First-principles data

Calculations on Hf on Si's site next to interstitial F in α-quartz SiO2 (P3221) (net spin 0 μB at charge +1 and 1 μB at charge 0, in a metastable form at charge +1) with HSE06 (remark: the same atoms are lower as another defect; from an extrapolated curve; such values missed their lab check) yield a relaxation energy in charge state +1, from the equilibrium geometry of charge state 0 of 1.78 eV.
Calculations on Bi on Si's site next to interstitial Si in diamond cubic Si (Fd-3m) (net spin 0 μB at charge +1 and 1 μB at charge 0, in a metastable form at charge 0) with r²SCAN (remark: such values missed their lab check) yield a relaxation energy in charge state +1, from the equilibrium geometry of charge state 0 of 0.12 eV, a HR factor, q = +1, starting at the q = 0 geometry of 11, an effective phonon energy ħΩ in charge state +1, along the +1/0 configuration coordinate of 10 meV, an effective phonon energy ħΩ in charge state 0, along the +1/0 configuration coordinate of 9 meV and a photoluminescence linewidth at 0 K for recombination of a valence-band hole with the defect in charge state 0 of 0.08 eV.